* Re_3 on monolayer h-BN, lowest form found, unreacted with the surface: DFT (PBEsol) (remark: the same calculation in r2SCAN+rVV10 missed its lab check) Eb/n relative to isolated adatoms (positive = attractive) 3.49 eV, dissociation energy for loss of one atom as an isolated adatom 4.89 eV, ΔE per atom relative to bulk metal 5.20 eV, energy released per atom on forming the adsorbed cluster from free gas-phase atoms (positive if exothermic) 3.59 eV
* alpha-Al₂O₃ [No. 167], Tc atom occupying an Al lattice site, net spin 1 μB at charge -1 and 0 μB at charge -2: DFT (r2SCAN) (remark: a lower electronic state was found; such values missed their lab check) lattice relaxation energy in charge state -1, starting from the relaxed structure of charge state -2 1.27 eV, Huang-Rhys parameter for charge state -1, from the relaxed geometry of charge state -2 20, ħω_eff, charge state q = -1, along the -1/-2 configuration coordinate 54 meV, lattice relaxation energy in charge state -2, starting from the relaxed structure of charge state -1 1.18 eV, Huang-Rhys parameter for charge state -2, from the relaxed geometry of charge state -1 19, ħω_eff, charge state q = -2, along the -1/-2 configuration coordinate 53 meV
* pristine Mo(110), C atom (bonded to 3 H and C) of intact adsorbed BuPO3H2, coverage 0.65 per nm²: RPBE ΔSCF on r2SCAN+rVV10 geometries (remark: its lab check passed, but had no case like this) C 1s core-level binding energy (CLBE, Fermi-level reference, aligned to one measured peak) 284.77 eV
* clean β-Si₃N₄(0001) surface, Hf atom (bonded to 4 N, and to 3 N of the surface) of intact adsorbed Hf(NEtMe)4, coverage 0.67 per nm²: r2SCAN on r2SCAN+rVV10 geometries (remark: the surface is metastable, as it has a lower form; partly dissociated, with a bond stretched by over 18%; less sure, as electrons probably drifted into a level that the hole pulls down) Bader charge of Hf with the core hole (hole charge included) 2.39 e, adsorbate Bader electron gain in the core-hole state (overstates charge transfer) 0.50
* bare anatase TiO2(101), N atom (bonded to 2 C and Si, and to Ti of the surface; one of 2 alike) of intact adsorbed SiMe2(NMe2)2, coverage 0.86 per nm²: PBEsol ΔSCF on r2SCAN+rVV10 geometries (remark: its lab check passed, but had no case like this) EB(N 1s) (adsorbate-free surface E_vac = 0, calibrated to one experimental line) 404.71 eV
* reaction of adsorbed Al(CH₃) with adsorbed H to form adsorbed Al and adsorbed CH₄ on Rh(100): harmonic transition-state theory on RPBE//rev-vdW-DF2 log10 of the forward rate constant in site⁻¹ s⁻¹ at 200 °C and unit coverages -3.3, log10 of the forward rate constant in site⁻¹ s⁻¹ at 300 °C and unit coverages -0.5, log10 of the forward rate constant in site⁻¹ s⁻¹ at 400 °C and unit coverages 1.5, base-10 logarithm of the per-site reverse rate constant in s⁻¹ at 300 °C and unit coverages 2.2
* metal-ferroelectric-metal stack of (111)-oriented Pca2_1 Hf₀.₅Zr₀.₅O₂ and Pt(111) electrodes at zero bias, 6 cation planes thick, ordered alloy, fcc Pt strained to fit the film, abrupt single-domain model, polarization counted from cubic fluorite, with Si in place of all the outermost cations at its top interface, polarized away from the top interface: HSE06 band edges on the r2SCAN+rVV10 line-up (remark: this method missed its lab check; an electrode reconstructed; rough, as the potential in the film isn't linear; the film became distorted at an interface) electron barrier Φe at the interface with negative bound polarization charge 3.96 eV, electron barrier height for polarization directed toward the interface 2.89 eV, φBp at the interface where P points from the electrode into the film 1.61 eV, hole barrier height for polarization directed toward the interface 2.68 eV
* alpha-quartz SiO₂, F-Hf pair (F_O–Hf_Si), charge 0, spin 1/2, about C1 symmetry, nucleus: O with 2 Si at 1.61 to 1.62 Å, 1.61 Å from the atom with the most spin: r2SCAN on HSE06 geometries (remark: this charge is never the stable one; in a test radical the isotropic part was over 25% off the all-electron value) ¹⁷O isotropic hyperfine coupling constant -29.2 MHz, ¹⁷O dipolar hyperfine coupling T (A∥ = a_iso + 2T) -5.17 MHz